Within binary-encounter-Bethe (BEB) theory on Hartree-Fock orbitals with an ωB97M-V threshold, gaseous RuS (name: ruthenium monosulfide) (remark: not checked against measurements) is found to have a total ionization cross section at an incident electron energy of 10 eV of 0.830 Å².

Within binary-encounter-Bethe (BEB) theory on G0W0 levels//ωB97X-D3(BJ), gaseous WCl5(NHMe2) (name: pentachloro(dimethylamine)tungsten) (remark: not checked against measurements) is found to have a total ionization cross section at an incident electron energy of 10 eV of 0.149 Å², a total ionization cross section at an incident electron energy of 12 eV of 1.06 Å², a total ionization cross section at an incident electron energy of 15 eV of 4.86 Å², a total ionization cross section at an incident electron energy of 20 eV of 12.4 Å², a total ionization cross section at an incident electron energy of 30 eV of 22.4 Å² and a total ionization cross section at an incident electron energy of 50 eV of 30.1 Å².

gaseous SeMe(SMe) (name: (methanethiolato)(methyl)selenium) was studied in binary-encounter-Bethe (BEB) theory on G0W0 levels//ωB97X-D3(BJ) (remark: not checked against measurements), where its total ionization cross section at an incident electron energy of 10 eV equals 0.515 Å², its total ionization cross section at an incident electron energy of 12 eV equals 1.54 Å², its total ionization cross section at an incident electron energy of 15 eV equals 3.46 Å², its total ionization cross section at an incident electron energy of 20 eV equals 7.03 Å², its total ionization cross section at an incident electron energy of 30 eV equals 11.7 Å² and its total ionization cross section at an incident electron energy of 50 eV equals 14.9 Å².

gaseous SbH2(SMe) (name: dihydrido(methanethiolato)antimony) was studied in binary-encounter-Bethe (BEB) theory on G0W0 levels//ωB97X-D3(BJ) (remark: not checked against measurements), where its total ionization cross section at an incident electron energy of 10 eV equals 0.259 Å², its total ionization cross section at an incident electron energy of 12 eV equals 1.31 Å², its total ionization cross section at an incident electron energy of 15 eV equals 3.32 Å², its total ionization cross section at an incident electron energy of 20 eV equals 6.58 Å², its total ionization cross section at an incident electron energy of 30 eV equals 10.6 Å² and its total ionization cross section at an incident electron energy of 50 eV equals 13.0 Å².

Within binary-encounter-Bethe (BEB) theory on G0W0 levels//ωB97X-D3(BJ), gaseous GaClI (name: chloroiodogallium) (remark: not checked against measurements) is found to have a total ionization cross section at an incident electron energy of 10 eV of 0.134 Å², a total ionization cross section at an incident electron energy of 12 eV of 1.01 Å², a total ionization cross section at an incident electron energy of 15 eV of 3.19 Å², a total ionization cross section at an incident electron energy of 20 eV of 6.25 Å², a total ionization cross section at an incident electron energy of 30 eV of 9.72 Å² and a total ionization cross section at an incident electron energy of 50 eV of 11.9 Å².

gaseous GaI3 (name: gallium triiodide) was studied in binary-encounter-Bethe (BEB) theory on G0W0 levels//ωB97X-D3(BJ) (remark: not checked against measurements), where its total ionization cross section at an incident electron energy of 10 eV equals 0.0326 Å², its total ionization cross section at an incident electron energy of 12 eV equals 2.02 Å², its total ionization cross section at an incident electron energy of 15 eV equals 5.84 Å², its total ionization cross section at an incident electron energy of 20 eV equals 10.7 Å², its total ionization cross section at an incident electron energy of 30 eV equals 16.1 Å² and its total ionization cross section at an incident electron energy of 50 eV equals 19.0 Å².

gaseous AsMe2(NCO) (name: (isocyanato)dimethylarsine) was studied in binary-encounter-Bethe (BEB) theory on G0W0 levels//ωB97X-D3(BJ) (remark: not checked against measurements), where its total ionization cross section at an incident electron energy of 10 eV equals 0.107 Å², its total ionization cross section at an incident electron energy of 12 eV equals 0.589 Å², its total ionization cross section at an incident electron energy of 15 eV equals 1.85 Å², its total ionization cross section at an incident electron energy of 20 eV equals 5.07 Å², its total ionization cross section at an incident electron energy of 30 eV equals 9.85 Å² and its total ionization cross section at an incident electron energy of 50 eV equals 13.8 Å².

Within binary-encounter-Bethe (BEB) theory on G0W0 levels//ωB97X-D3(BJ), gaseous HfS2 (name: hafnium disulfide) (remark: not checked against measurements) is found to have a total ionization cross section at an incident electron energy of 10 eV of 0.706 Å², a total ionization cross section at an incident electron energy of 12 eV of 2.98 Å², a total ionization cross section at an incident electron energy of 15 eV of 6.03 Å², a total ionization cross section at an incident electron energy of 20 eV of 9.54 Å², a total ionization cross section at an incident electron energy of 30 eV of 13.4 Å² and a total ionization cross section at an incident electron energy of 50 eV of 15.1 Å².